Calculated properties

Crystal	Space group	Case	Functional	Remark	Result
HfZrO4	Pc	W on Hf's site, polar orthorhombic phase, Hf and Zr in alternate (001) planes, charge -2, spin 1, about C1 symmetry, nucleus: Hf with 7 O at 2.06 to 2.24 Å, 3.29 Å from the atom with the most spin	DFT-HSE06	hardly checked against measurements for such a metal; this charge is never the stable one; the isotropic part lacks core polarization	smallest-magnitude principal value of the ¹⁷⁷Hf hyperfine tensor 2.44 MHz; ¹⁷⁷Hf HFC principal value A_ii (second largest in magnitude) 2.88 MHz; ¹⁷⁷Hf principal hyperfine coupling constant (largest in magnitude) 3.69 MHz
the aqueous cleavage of the Si-O bond of Si(OSiH3)2(O⁻)-OSiH3 (a cluster model of SiO2 in an alkali) by water (helped by H3PO4)	-	3 further explicit waters, etchant at 1 mol/L, associative path	LC-ωPBE-D3(BJ)/SMD//B3LYP-D4	this method missed its lab check; the change with temperature is unreliable	log10 of the per-bond transition state theory rate in s⁻¹ at 80 °C in 1 M etchant 4.6; log10 of the per-bond transition state theory rate in s⁻¹ at 160 °C in 1 M etchant 5.9
Ge4Se3S	P-1	interstitial Mo, alloy with ordered site occupancies	DD-RSH-CAM	-	nearest-neighbor Mo-S distance (charge state +3) 2.42 Å; nearest-neighbor Mo-S distance (charge state +2) 2.42 Å; nearest-neighbor Mo-Ge distance (charge state 0) 2.38 Å; nearest-neighbor Mo-S distance (charge state -1) 2.38 Å; nearest-neighbor Mo-Ge distance (charge state -2) 2.47 Å
amorphous In-Ga-O with In:Ga = 1:1	-	O atom (bonded to 2 In and 1 Ga at 1.77 to 2.15 Å), melt-quench model no. 5, without defects	r2SCAN with semicore states	such values missed their lab check; a learned potential made the glass	¹⁷O NMR quadrupolar coupling parameter C_Q 5.57 MHz
the transition state of the gas-phase abstraction SiCl(CH3)3 + Br → SiCl(CH2)(CH3)2 + HBr	-	doublet path	ωB97X-D3(BJ)	-	magnitude of the imaginary wavenumber 82 cm-1; Hirshfeld charge of the first reactant fragment 0.14 e; net spin population on the first reactant fragment 0.86
amorphous In2O3 (a-In2O3)	-	O atom (neighbours In at 2.13 Å (which has 6 O), In at 2.19 Å (6 O), In at 2.25 Å (6 O), In at 2.28 Å (6 O)), defect-free, melt-quenched sample 7, broadened by 1 eV, energy scale aligned to the experimental peak of ZnO	r2SCAN with a full core hole	not checked against measurements; a learned potential made the glass	cross section at the 1st of 2 maxima in the O K-edge NEXAFS spectrum 0.95 Mb; O K-edge absorption cross section at the 2nd of 2 peaks 1.15 Mb
AlN(10-10), with one OH on each top Al and one H on each top N	-	reaction O-H* + WF6 → O-WF5* + HF (first ligand exchange), 0.93 nm² cell	RPBE//r2SCAN+rVV10	r2SCAN+rVV10 missed its lab check on barriers; other bonds change too	ΔE‡ (from the adsorbed state) 0.04 eV; overall activation energy, largest rise from any state to a later one, with desorption included 0.32 eV
cyclo[CH2CHCHCHCHCH] adsorbed on Ru(0001) precovered with 3.9 CO per nm²	-	in-plane cell area 1.02 nm²	RPBE//rev-vdW-DF2	the same calculation in rev-vdW-DF2 missed its lab check on clean surfaces	formation energy relative to CH4(g) and H2(g) 6.77 eV; adsorption energy penalty vs. the clean surface (positive = weaker binding) 0.40 eV
gas-phase ligand-exchange reaction HfF4 + SiH(CH3)3 → HfHF3 + SiF(CH3)3	-	-	PW6B95-D3(BJ)//ωB97X-D3(BJ)	not checked against measurements	heat of reaction ΔH at 298 K 60.4 kJ mol⁻¹
C-type yttrium oxide	-	substitutional Fe impurity at the Y site, charge -2, spin 3/2, on the Y site with 6 O at a mean 2.28 Å, about C1 symmetry, nucleus: O with 4 Y at 2.22 to 2.29 Å, 3.72 Å from the atom with the most spin	PBEsol on HSE06 geometries	the sign means little, as η is near 1	¹⁷O quadrupolar coupling constant C_Q 0.88 MHz
GaN(0001) slab with its topmost Ga atoms present as 75% Ga–OH and 25% Ga–H2O	-	band of the O-H stretch of weakly hydrogen-bonded OH bonded to Ga (the higher in wavenumber of 2 such; one mode per cell), in-plane cell area of 1.0 nm²	DFT-PBEsol	not checked against measurements; the slab has an unscreened polarization field; another conformer than in r2SCAN+rVV10; rough, from few k-points	I_IR per cell (in-plane, x + y) 81 km/mol
amorphous 2:1:1 indium-gallium-zinc oxide	-	In atom (neighbours O at 2.06, 2.11, 2.14 and 2.24 Å; H at 1.81 Å; nearest metal Ga at 3.05 Å; 1.81 Å from the defect) at an O vacancy holding one H (charge +1; as H on metal; the missing O was bonded to 3 In; nearest metals In at 1.9 Å, In at 2.1 Å, In at 2.3 Å, In at 3.1 Å and Ga at 3.3 Å)	LAK on r2SCAN geometries	such values missed their lab check, which had only other elements; a learned potential made the glass	¹¹⁵In quadrupole coupling C_Q (eQV_zz/h) 363 MHz; quadrupole asymmetry parameter η 0.50